First-principles data

tetragonal scheelite BVO, (001) surface, 8.7 Å slab by r²SCAN => surface energy σ 0.52 J m-2
In5 Ta6 in #194, lead atom occupying an indium lattice site (Pb_In) (next to 9 Ta), 1/20 substitution by PBE => lattice parameter along the a axis 9.470 Å, lattice parameter c 5.705 Å, mean dopant–neighbour distance over the 9 closest atoms 3.023 Å, change in average atomic volume 0.175 %
Na1 S2 Yb1 in #166, (11-20) surface, 5.8 Å slab by HSE06 (remark: 4f levels left out) => ionisation energy 5.21 eV
corundum-type rhodium(III) oxide, (0001) surface, 4.7 Å slab by PBEsol (remark: doubtful: it includes the strain energy of another functional's geometry) => surface energy σ 1.34 J m-2
NaH2AlCO5 in #74, phosphorus atom occupying an oxygen lattice site (P_O) (site 2 of 3), 1/20 substitution by PBEsol => net spin magnetic moment per cell 1 μ_B, maximum atom-resolved spin moment 0.162 μ_B
Nb1 O8 Ti2 W1 in #6, fluorine atom occupying an oxygen lattice site (F_O) (site 7 of 8), with 6.25% fluorine by PBE => near-Fermi-level density of states (DOS, window half-width ≈ 0.4 eV) 0.372 states/eV per atom
Al2 In1 N3 in #156 by BLYP (remark: doubtful: it includes the strain energy of another functional's geometry) => formation enthalpy -0.86 eV/atom
Pb1 Se1 Sn1 Te1 in #160, (11-20) surface, 8.9 Å slab by LAK => electron affinity 3.61 eV
Fe2Co2NiPt3 in I4mm by PET-OMat-S (machine-learned potential) => bulk elastic modulus 181 GPa
CsICl2 in R-3m, (11-20) surface, 12.0 Å film by LDA => theoretical bandgap energy 2.02 eV
HfZrN2 in P-3m1, neutral Hf vacancy (site 2 of 2), 36-atom cell by PBEsol => average outward displacement of the defect's nearest neighbors 0.080 Å, maximum host-atom displacement Δr_max 0.082 Å
Ba2 Hf3 O9 Sr1 in #10, neutral oxygen vacancy (V_O) (site 3 of 4), 30 atoms per supercell, pure elements as reference by PBEsol => defect formation enthalpy ΔH_f 6.75 eV
Ge1 O4 Si1 in #14, (010) surface, 6.5 Å slab by PBEsol => theoretical bandgap energy 3.07 eV
Fe1 Ni2 Pt1 in #187 by PBE => near-Fermi-level density of states (DOS, window half-width ≈ 0.2 eV) 1.056 states/eV per atom, average Fermi velocity 2.980 10⁵ m/s, degree of spin polarisation around E_F -63.98 %, maximum atom-resolved spin moment 2.685 μ_B
Al5GaN6 in C2/m by r²SCAN (remark: doubtful: it includes the strain energy of another functional's geometry) => formation enthalpy -1.29 eV/atom
L21 ScCu2In, (110) surface, 8.9 Å slab by PBEsol => surface energy σ 1.52 J m-2
Al2 P1 Sb1 in #8, (010) surface, 6.2 Å slab by PBE => electron affinity 5.03 eV
Ni1 Sb2 Te4 in #166, 2D sheet, 1-layer-thick film by rev-vdW-DF2 => near-Fermi-level density of states (DOS, window half-width ≈ 0.2 eV) 0.707 states/eV per atom
Ge1 Si1 W1 in #107, (100) surface, 8.1 Å slab by PBE => near-Fermi-level density of states (DOS, window half-width ≈ 0.2 eV) 0.544 states/eV per atom
C1 Ge1 Mn2 Y1 in #63, (100) surface, 7.4 Å slab by PET-OMat-S (machine-learned potential) => surface energy σ 1.74 J m-2
Ga3 In5 N8 in #81, neutral hydrogen interstitial (H_i), supercell of 32 atoms by PBE => theoretical E_gap (HOMO-LUMO) 0.000 eV
CsOs2O6 in I41/amd, Cl substituting for O, 1 in 24 by r²SCAN => substitution energy E_sub 1.01 eV
C1 Ge2 Si5 in #6 by PBEsol => near-Fermi-level density of states (DOS, window half-width ≈ 0.4 eV) 0.148 states/eV per atom, mixing energy relative to Ge3Si5 and C3Si5 in the Amm2 structure 178.5 meV per atom
trigonal tellurium, (0001) surface, 10.0 Å slab by PBE => ⟨d_NN⟩ 2.807 Å, slab thickness between the outermost nuclei 7.129 Å, minimum atomic pair distance r_min 2.724 Å